Computed values

CoNi5Al6 (Cmmm) by r2SCAN → resistivity times mean free path along worst axis 15.7 ×10⁻¹⁶ Ω m²